GGA-PBEsol gives the point defect Zr(Si) in beta-Si3N4 (neutral charge state) (remark: its small supercell probably lowers the symmetry) a Zr-N bond length (3 nearest N atoms) of 1.99 Å, a longitudinal force constant ΦL(Zr–N) for the 3 N atoms nearest to Zr of 17.7 eV/Å², a 4th shortest Zr–N interatomic distance of 2.02 Å and a bond-stretching force constant k between Zr and its 4th closest N atom of 15.4 eV/Å².